dissociation of adsorbed CC(O)CO into adsorbed CC(C)O and O on Ir(100); RPBE//rev-vdW-DF2 (remark: not checked against measurements); reaction energy at infinite separation of the adsorbed species 0.61 eV
the reaction CH3CH2OH* → CH3CH2O* + H* on Ru(0001) precovered with 3.1 Me-amd per nm², 1.59 nm² cell, Me-amd: N,N'-dimethylacetamidinate; RPBE//rev-vdW-DF2 (remark: not checked against measurements); reaction energy at infinite separation of the adsorbed species 0.14 eV
Rh(CH2CHCH2)* + O* -> Rh* + CH2CH(CH2)O* on rhodium(100); rev-vdW-DF2 (remark: this method puts whole depositions too far uphill); reaction energy at infinite separation of the adsorbed species 0.53 eV
bond scission of adsorbed Al(CH2CHCH2)(C2H5) that gives Al(C2H5)* and CH2CHCH2* on the Al-terminated (100) surface of NiAl; rev-vdW-DF2 (remark: this method puts whole depositions too far uphill); reaction energy at infinite separation of the adsorbed species -0.74 eV
elementary reaction Al(CH3)2Cl(ads) + ZrCl4(ads) → Al(CH3)2Cl2(ads) + ZrCl3(ads) on the Al-terminated (110) surface of ZrAl3 (D0_23); RPBE//rev-vdW-DF2 (remark: this method puts whole depositions too far uphill); reaction energy at infinite separation of the adsorbed species 0.50 eV
hydroxylated (0001) surface of α-Al2O3, with terminal and bridging OH at 5.1 and 5.1 nm⁻² respectively, etch step *Al + *OH + HI(g) → *Al-I + H2O(g) (HI turning OH into H2O), supercell cross-section 1.37 nm²; rev-vdW-DF2//r2SCAN+rVV10 (remark: not checked against measurements); ΣE(isolated products) − ΣE(isolated reactants) -0.24 eV; relative energy of the adsorbed product state (separated reactants = 0) -1.00 eV; energy required to desorb the volatile reaction product 0.76 eV
(101)-oriented alpha-cristobalite SiO2 with a silanol number of 4.9 OH/nm2 (all single silanols), reaction O-GaEt2* + H → O-GaEt(CH2CH2)* + H2 (hydrogen abstraction by a radical; following O-H* + GaEt3 → O-GaEt2* + C2H6; the grafted Ga is bonded to one O and one OH of the surface), slab area 1.63 nm² per cell; r2SCAN+rVV10 (remark: not checked against measurements); final-state energy with the by-product desorbed, referenced to the isolated reactants -0.40 eV; relative energy of the adsorbed product state before desorption (separated reactants = 0) -0.42 eV; ΔE for desorption of the volatile product 0.03 eV